Cs2ThCl6 (Fm-3m), (111) surface, 18.5 Å film
functional: HSEsol
ionization potential: 8.04 eV

V2Al2O7 (001) (No. 15), t_film = 4.8 Å
functional: HSE06
ionization potential: 6.92 eV

MgBe2Zn2S5 (R3m), (11-20) surface, 3.7 Å film
functional: r2SCAN+D3(BJ)
ionization potential: 6.71 eV

In3Al2Sb5 (I-4m2), (100) surface, 6.8 Å film
functional: HSE06
ionization potential: 4.99 eV

K3In2Br5 (I4/mmm), (110) surface, 13.0 Å film
functional: HSEsol
ionization potential: 5.20 eV

LiHoSe2 (R-3m), (11-20) surface, 4.0 Å film
functional: PBEsol
ionization potential: 5.28 eV

CuSe2Cl (No. 14), isolated sheet, 5 ML
functional: r2SCAN-L
ionization potential: 5.55 eV

Mg2TaN3 (C2/m), (010) surface, 13.9 Å film
functional: optPBE-vdW
ionization potential: 4.73 eV

Hf2SSe3 (P2/m), sheet, 1 layer
functional: HISS+SOC
ionization potential: 6.40 eV

NbZrNO3 (100) (No. 4), t_film = 5.0 Å
functional: OFR2
ionization potential: 6.70 eV

SnHgK2Se4 (100) (No. 121), t_film = 12.0 Å
functional: HISS
ionization potential: 6.48 eV

AgLaCaTe3 (010) (No. 11), t_film = 4.3 Å
functional: HSE06
ionization potential: 5.92 eV

TaInO4 (001) (No. 12), t_film = 19.9 Å
functional: PBEsol
ionization potential: 8.18 eV

Cd2KCsP2 (11-20) (No. 164), t_film = 8.8 Å
functional: TPSS
ionization potential: 3.47 eV

NiWO4 (P2/c), (010) surface, 16.9 Å film
functional: HSE06
remark: not the ground state
ionization potential: 9.11 eV

Pb2SrF6 (001) (No. 71), t_film = 6.2 Å
functional: r2SCAN+rVV10+SOC
ionization potential: 6.44 eV